{"formula": "fluorinated α-Al2O3(0001), with 15.3 bridging F per nm², then modified (O replaced by 2 F: 0.7 per nm²)", "case": "recoil ejection of F from the surface, kick along the outward normal to the F atom, which has 1 F-Al bond to the surface and is outermost, 1.37 nm² cell at 0 K, one trajectory after a recoil of 8.38 eV", "xc": "r2SCAN molecular dynamics", "magnetisation integrated within the F's atomic spheres at t = 6.11 fs [μB]": 0.00, "magnetisation integrated within the F's atomic spheres at t = 13.46 fs [μB]": 0.00, "magnetisation integrated within the F's atomic spheres at t = 21.12 fs [μB]": 0.32, "magnetisation integrated within the F's atomic spheres at t = 32.84 fs [μB]": 0.50, "magnetisation integrated within the F's atomic spheres at t = 47.78 fs [μB]": 0.57, "magnetisation integrated within the F's atomic spheres at t = 65.56 fs [μB]": 0.63}